Computed values

[PBEsol+D3(BJ)] CdZn2Mg3S3Se3 [P31m, no. 157] (remark: doubtful: it includes the strain energy of another functional's geometry): formation energy referenced to the P3m1 phases of MgCdSSe and MgZnSSe = -5.369 meV/atom